{"compound": "the gas-phase abstraction Ru(dmbd)(CO)3 + Cl → Ru(CH3C(CH2)C(CH2)CH2)(CO)3 + HCl", "system": "dmbd: 2,3-dimethylbutadiene", "method": "PW6B95-D3(BJ)//ωB97X-D3(BJ)", "remark": "the same calculation in ωB97M-V missed its lab check on transition metals' reaction enthalpies", "heat of reaction ΔH at 298 K [kJ mol⁻¹]": -46.4}
{"compound": "amorphous Si3N4 with 4.3 NH2 and 4.3 NH per nm²", "system": "reaction [C2H2O2]H* + RuO4 → [C2H2O2]ORuO2(OH)* at a full inhibitor layer of acetic acid (bound by AcOH + NH2* → C2H3O2* + NH3; 4.3 per nm²), less one molecule per cell,, 1.16 nm² cell", "method": "r2SCAN+rVV10", "remark": "one patch of a glass that a learned potential made; the slab has a lower form", "partial charge of the reacting C atom at the transition state from Bader analysis [e]": -0.10, "partial charge of the reacting H atom at the transition state from Bader analysis [e]": 0.47}
{"compound": "the gas-phase dissociative ionization e⁻ + Ru(allyl)Br(CO)2 → RuBr(CO)2⁺ + allyl + 2 e⁻", "method": "ωB97M-V//ωB97X-D3(BJ)", "remark": "not checked against measurements", "reaction threshold energy from thermochemistry at 0 K [eV]": 10.90}
{"compound": "tungsten disilicide (WSi₂)", "space_group": "I4/mmm, #139", "system": "cleavage on the (103) plane, C11b crystal, both fracture surfaces (W+Si)-terminated, layer spacing 2.00 Å at the cleavage plane", "method": "r2SCAN+rVV10 on r2SCAN geometries", "remark": "not checked against measurements", "ideal work of separation to form two surfaces relaxed with (1×1) periodicity [J/m²]": 5.73, "unrelaxed work of separation (both surfaces combined) [J/m²]": 6.07, "critical stress σ_c for rigid cleavage, estimated at the r²SCAN peak-stress opening [GPa]": 48.5}
{"compound": "monoclinic HfO2", "space_group": "P21/c", "system": "As on Hf's site, charge -1, no free-carrier scattering, 1e20 defects/cm³, averaged over directions", "method": "PBEsol (partly with r2SCAN force constants) + T-matrix and Boltzmann transport", "remark": "the same calculation in r2SCAN missed its lab check on dopants that give free carriers; the defect's scattering is probably a little low; the host's anharmonic force constants fit less well than usual", "κ_L (300 K, defect IFC perturbation only) [W/mK]": 11.5}
{"compound": "P-4m2 Si₃Ge with 7.5×10²⁰ Sb atoms/cm³ occupying 2.08% of the Si positions", "system": "ordered alloy, periodic array of neutral dopants, site beside 2 Si and 2 Ge, at the undoped r2SCAN lattice, site symmetry mm2, no spin-orbit coupling", "method": "TASK on r2SCAN geometries", "remark": "not checked against measurements; another form is close in energy, and other methods may prefer it; the sampled k-points may miss some valleys", "Fermi level referenced to the CBM in the charged, jellium-compensated undoped cell with as many conduction electrons [eV]": 0.466}
{"compound": "bare rutile SnO2(110)", "system": "reaction Sn* + TiCl4(g) → [1 Ti in Sn's place]* + SnCl4(g) at a top Sn atom (originally bonded to 5 O), 1.29 nm² cell", "method": "RPBE//r2SCAN+rVV10", "remark": "not checked against measurements; sensitive to the slab's thickness", "conversion reaction energy [eV]": -0.93}
{"compound": "a-In-Ga-O (cation ratio In:Ga = 1:5)", "system": "In atom (with a share of the trapped electrons; neighbours O at 2.15, 2.21, 2.21 and 2.56 Å; nearest metal Ga at 2.59 Å; 3.85 Å from the defect) at an O vacancy holding one H (charge -1; as H on metal; the missing O was bonded to 3 Ga; nearest metals Ga at 1.8 Å, Ga at 1.9 Å, Ga at 2.2 Å, Ga at 3.3 Å and Ga at 3.9 Å)", "method": "r2SCAN", "remark": "a learned potential made the glass; metals trap two of the electrons, and in HSE06 such forms are almost never as stable as charge +1", "defect-induced increase in the s-electron population of the atom's sphere": 0.25}
{"compound": "CsCl-type RuAl Σ3 (112)[11̄0] symmetric tilt boundary with S replacing Al", "system": "4.59 at/nm² of solute", "method": "PBEsol + Landauer transport", "remark": "the same calculation in r2SCAN missed its lab check on pure metals' clean boundaries; may not be converged", "solute contribution to the specific grain boundary resistance [fΩ m²]": 0.314, "area-specific resistance [fΩ m²]": 0.936, "average probability of electron reflection [%]": 56.1, "Landauer conductance divided by cross-sectional area [×10¹⁵ S/m²]": 0.6000}
{"compound": "gas-phase dissociative electron attachment e⁻ + Ni(OMe)2 → Ni(OMe)⁻ + OCH3", "method": "r2SCAN-D4//ωB97X-D3(BJ)", "remark": "not checked against measurements; a ground state's spin is unsure", "reaction threshold energy from thermochemistry at 0 K [eV]": 2.60}
{"compound": "zinc-blende InAs", "space_group": "F-43m", "system": "interstitial Cu, charge +1", "method": "PBEsol", "remark": "the host's gap nearly or wholly closes in this functional", "force constant k of the Cu–As stretch (3 nearest As atoms) [eV/Å²]": 2.2, "force constant k of the Cu–In stretch (3 nearest In atoms) [eV/Å²]": 1.7}
{"compound": "zircon (ZrSiO₄)", "system": "missing silicon atom, charge -3, spin 1/2, about Cs symmetry, nucleus: O with 1 Si at 1.62 Å and 2 Zr at 2.27 to 2.28 Å, 2.23 Å from the atom with the most spin", "method": "HSE06", "remark": "this charge is never the stable one", "¹⁷O A_iso [MHz]": -76.2, "¹⁷O axial hyperfine parameter b with A∥ = a + 2b [MHz]": -13.2, "oxygen-17 quadrupole coupling constant (QCC) [MHz]": -3.81, "asymmetry parameter of the electric-field-gradient (EFG) tensor": 0.85, "spin-up minus spin-down electron count in the atom's Voronoi cell [electrons]": 0.079, "s-orbital spin population in the atom's PAW sphere [electrons]": 0.009}
{"compound": "Ag_6/Ge(100)-p(2×2), clean, asymmetric dimers", "system": "lowest-energy isomer identified, without surface reaction", "method": "r2SCAN+rVV10", "remark": "this method missed its lab check", "E_f/atom, referenced to the bulk metal [eV]": 0.45, "energy released per atom on forming the adsorbed cluster from free gas-phase atoms (positive if exothermic) [eV]": 2.72, "fragmentation energy into adsorbed clusters of 4 and 2 atoms [eV]": 0.44, "fragmentation energy into adsorbed clusters of 3 and 3 atoms [eV]": 0.75}
{"compound": "gallium(III) arsenide (GaAs)", "system": "substitutional sodium impurity at the gallium site, charge state -2", "method": "PBEsol (partly with r2SCAN force constants) + T-matrix", "remark": "not checked against measurements; the defect's scattering is probably a little low; a weak resonance can come from the cell's size; rough, as an atom is too loosely held to be harmonic", "frequency of resonant phonon scattering [THz]": 1.1}
{"compound": "gas-phase ligand exchange Al(CH3CH(CH3)O)(CH3)2 + SiH3N(CH3)2 → Al(CH3CH(CH3)O)(N(CH3)2)(CH3) + SiH3CH3", "method": "transition-state theory with Eckart tunneling on ωB97M-V//ωB97X-D3(BJ)", "remark": "not checked against measurements", "log10 of the per-collision reaction probability at 100 °C in the high-pressure limit": -10.5, "log10 of the per-collision reaction probability at 200 °C in the high-pressure limit": -10.1, "log10 of the per-collision reaction probability at 300 °C in the high-pressure limit": -9.7, "log10 of the per-collision reaction probability at 400 °C in the high-pressure limit": -9.5}
{"compound": "polar orthorhombic ZrO₂ (space group Pca2_1) with compensating V_O on 1.56% of O sites and Al on 6.25% of cation sites, the dopants filling adjacent cation planes normal to the b axis in turn", "system": "stress-free Zr₃₀Al₂O₆₃ cell, monodomain, 1 = long axis, 3 = polarization direction with fluorite as the nonpolar reference", "method": "r2SCAN", "remark": "not checked against measurements", "piezoelectric coefficient d33 [pm/V]": -2.8, "piezoelectric coefficient d31 [pm/V]": -6.2, "piezoelectric coefficient d32 [pm/V]": -2.4, "piezoelectric coefficient d15 [pm/V]": -5.4, "piezoelectric coefficient d24 [pm/V]": 12.9, "thin-film piezoelectric coefficient d33,f along c, substrate-clamped [pm/V]": -4.74}
{"compound": "CaBe2Ge2-type YIr₂Si₂", "system": "DFT-r2SCAN optimised crystal structure", "method": "HSE06 + Boltzmann transport with a constant mean free path", "remark": "the same calculation in r2SCAN missed its lab check; so anisotropic that a polycrystal's value can lie far from the mean", "ordinary Hall effect (OHE) coefficient in a weak a-axis magnetic field at 295 K (negative for electrons) [×10⁻¹⁰ m³/C]": 2.78, "low-field ordinary Hall coefficient R_H at 295 K for B ∥ c [×10⁻¹⁰ m³/C]": -0.412, "ordinary Hall effect (OHE) coefficient averaged over orientations at 295 K (weak field, negative for electrons) [×10⁻¹⁰ m³/C]": 1.71}
{"compound": "fully F-covered Si(111) (one terminal F per top Si)", "system": "Cl atom (bonded to Si of the surface) of reacted HfCl4 (split into Cl3FHf (with F from the slab, on F) and Cl (on Si)), adsorption density 0.87 nm⁻²", "method": "r2SCAN ΔSCF on r2SCAN+rVV10 geometries", "remark": "its lab check passed, but had no case like this; an idealized termination; other products may be lower", "Cl 2p3/2 binding energy (referenced to the vacuum level of the adsorbate-free surface, calibrated to one measured line) [eV]": 205.36}
{"compound": "the gas-phase dissociation FeBr2(CO)4 → FeBr2(CO)3 + CO", "method": "B2GP-PLYP-D3(BJ)//ωB97X-D3(BJ)", "remark": "not checked against measurements; a ground state's spin is unsure", "bond cleavage energy at 0 K [eV]": 1.18}
{"compound": "Si(CH₃)₂F–OSiH₃ + H₃PO₄ (aqueous Si–O cleavage, low-k organosilicate cluster model)", "system": "3 additional explicit water molecules, 1 M etchant, associative mechanism", "method": "ωB97M-V/SMD//B3LYP-D4", "remark": "this method missed its lab check", "Gibbs free energy barrier at 25 °C (largest rise from the reactants or any preceding minimum) [kJ mol⁻¹]": 89.8, "log10 of the per-bond transition state theory rate in s⁻¹ at 25 °C in 1 M etchant": -2.9, "log10 of the dilute-limit bimolecular TST rate constant per bond in M⁻¹ s⁻¹ at 25 °C": -2.9}
{"compound": "GeSi₃", "space_group": "P4̄m2, #115", "system": "carbon in an interstitial position, atomically ordered alloy", "method": "r2SCAN with HSE06 band edges", "remark": "a lower state may be missing; such peaks were too low in GaN; this method missed its lab check on levels", "emission maximum assuming radiative electron capture by a center of charge +1 [eV]": 0.58}
{"compound": "magnesia (MgO)", "system": "diffusion of the Al_Mg-v_Mg complex, path: the lowest for long-range travel, charge -1", "method": "r2SCAN", "remark": "not checked against measurements", "migration barrier [eV]": 2.23}
{"compound": "the gas-phase reaction V(iBu)Cl3 → VCl3 + iBu", "method": "a collision-limit estimate on PBE0-D3(BJ)", "remark": "not checked against measurements", "log₁₀ of the upper-bound high-pressure-limit rate coefficient in s⁻¹ at 200 °C": 1.8, "log₁₀ of the upper-bound high-pressure-limit rate coefficient in s⁻¹ at 300 °C": 5.0, "log₁₀ of the upper-bound high-pressure-limit rate coefficient in s⁻¹ at 400 °C": 7.2}
{"compound": "amorphous In-Ga oxide (In:Ga = 1:1)", "system": "In atom (with a share of the trapped electrons; neighbours O at 2.08, 2.14, 2.17 and 2.50 Å; nearest metal Ga at 2.55 Å; 2.19 Å from the defect) at an O vacancy (charge 0; the missing O was bonded to 1 In and 2 Ga; nearest metals Ga at 1.6 Å, In at 2.2 Å, Ga at 3.1 Å, Ga at 3.7 Å and In at 3.8 Å)", "method": "HSE06 ΔSCF on r2SCAN geometries", "remark": "not checked against measurements; a learned potential made the glass", "In 3d core-level binding energy shift relative to the In average in the defect-free film [eV]": -0.56}
{"compound": "clean (0001) facet of Ru", "system": "reaction [C6H17NSi2]H* + Ru(EtCp)2 → [C6H17NSi2]Ru(EtCp)* + EtCpH (Ru(EtCp)2 = bis(ethylcyclopentadienyl)ruthenium) at a full inhibitor layer of hexamethyldisilazane (bound by SiMe3(NHSiMe3) → Si2C6H18N* + ½ H2; 1.9 per nm²), less one molecule per cell,, supercell area 1.57 nm², p_gas = 10 Pa", "method": "transition-state theory on r2SCAN+rVV10", "remark": "not checked against measurements; other bonds change too; the product can fall back, so it assumes a further step that takes 1 s; with estimated vibrations", "log10(r_net / s⁻¹) per site at 150 °C, competing reactions neglected": -21.9, "log10(r_net / s⁻¹) per site at 250 °C, competing reactions neglected": -17.8, "log10(r_net / s⁻¹) per site at 350 °C, competing reactions neglected": -14.7}
{"compound": "neutral O atom interacting with a neutral Os atom in vacuum", "system": "lowest electronic state found, classical scattering, repulsive part of the potential, vs. center-of-mass energy", "method": "scalar-relativistic LDA", "remark": "not checked against measurements", "diffusion cross section at 100 eV [Å²]": 2.66, "diffusion cross section at 300 eV [Å²]": 1.72, "diffusion cross section at 1000 eV [Å²]": 0.929, "diffusion cross section at 3000 eV [Å²]": 0.454}
{"compound": "organosilicate glass (SiCOH) with CH2 as a quarter of its bridges (modelled as Si32C16O48H32)", "system": "reaction Si-O + H2O → Si-OH + H-O of one molecule with one Si-O bond, at one 1.63 Å bond picked as typical, with the attacked Si bonded to 4 O, and the leaving O to 2 Si at an angle of 144° to the bond", "method": "r2SCAN on r2SCAN+rVV10 geometries", "remark": "barely checked against measurements; the glass is a bond-switching model; probably about 0.2 eV too low, to judge by coupled cluster on molecules", "transition-state energy relative to the gas-phase molecule and pristine glass [eV]": 1.63, "E_a (from the molecule's lowest state next to the bond) [eV]": 1.92}
{"compound": "neutral Mo atom interacting with a neutral Bi atom in vacuum", "system": "pair energy minus the sum of the isolated-atom energies, lowest state found", "method": "scalar-relativistic LDA", "remark": "not checked against measurements", "potential energy of interaction with the atoms 0.9 Å apart [eV]": 468.9, "potential energy of interaction with the atoms 1 Å apart [eV]": 298.3, "potential energy of interaction with the atoms 1.1 Å apart [eV]": 195.1}
{"compound": "Zr₃Ga₅ intermetallic", "space_group": "Cmcm, #63", "system": "r²SCAN geometry, b < a < c setting", "method": "r2SCAN", "⟨v_F⟩ [×10⁵ m/s]": 4.67}
{"compound": "gas-phase ion-pair formation e⁻ + ZnMe(CH2SiMe3) → ZnMe⁻ + CH2SiMe3⁺ (rearranged) + e⁻", "method": "r2SCAN-D4//ωB97X-D3(BJ)", "remark": "not checked against measurements", "reaction threshold energy from thermochemistry at 0 K [eV]": 8.82}
{"compound": "hydroxylated α-cristobalite SiO₂(101) with 4.9 single silanols per nm²", "system": "reaction O-H* + SiPh(OMe)3 → O-Si(OMe)3* + C6H6 (first ligand exchange), A = 1.63 nm² per surface cell", "method": "HSE06-D3(BJ)//r2SCAN+rVV10", "remark": "not checked against measurements", "adsorption energy before reaction (negative if bound) [eV]": -1.19, "E(separated products) − E(separated reactants) [eV]": -2.03, "reaction energy excluding product desorption (separated reactants to adsorbed products) [eV]": -2.26, "desorption energy of the gas-phase product [eV]": 0.24}
{"compound": "H⁺ ejection from gaseous CHF=CF under electron impact (products: C₂F₂ + H⁺ + 2 e⁻)", "system": "parent molecule: 1,2-difluorovinyl radical", "method": "CCSD(T)//ωB97X-D3(BJ)", "remark": "not checked against measurements", "reaction threshold energy from thermochemistry at 0 K [eV]": 16.29}